Simulation summary

[PBEsol] InAl5As6 (P3m1): heat of formation = -0.38 eV atom⁻¹
[PET-OMat-S (machine-learned potential)] Al6NiPt3 (P3m1): heat of formation = -0.89 eV atom⁻¹
[PBE] CHf4N6SiZr4 (P2/m): heat of formation = -1.39 eV atom⁻¹
[PBE] CoIrSi4 (P4/mmm): heat of formation = -0.47 eV atom⁻¹
[SevenNet-l3i5 (machine-learned potential)] AlGaInN3 (P21): heat of formation = -0.62 eV atom⁻¹
[SevenNet-l3i5+D3(BJ) (machine-learned potential)] BCsNa2O3 (Pmmn): heat of formation = -2.04 eV atom⁻¹
[PET-OMAD-S (machine-learned potential)] Al3In (P63/mmc): heat of formation = 0.15 eV atom⁻¹
[LDA] Mo4S3Se2Te3 (Cm) (remark: doubtful: it includes the strain energy of another functional's geometry): heat of formation = -0.69 eV atom⁻¹
[PBEsol] As2Pd2Sr (P4/nmm): heat of formation = -0.80 eV atom⁻¹
[r²SCAN+D3(BJ)] Mo3S8W (Cm): heat of formation = -1.04 eV atom⁻¹
[PBEsol] As2FePdSe2 (P21): heat of formation = -0.40 eV atom⁻¹
[r2SCAN] Co2NiTa (R-3m): heat of formation = -0.20 eV atom⁻¹
[PBE+D3(BJ)] Ba2LaO6Sb (C2/m): heat of formation = -2.69 eV atom⁻¹
[r²SCAN+rVV10] GeSi2 (P3m1): heat of formation = 0.01 eV atom⁻¹
[PBEsol] C2SiZr (Cm): heat of formation = -0.04 eV atom⁻¹
[PBE+D3(BJ)] Fe2SeTe (P4/nmm), 2D form, layer number N = 1: heat of formation = -0.04 eV atom⁻¹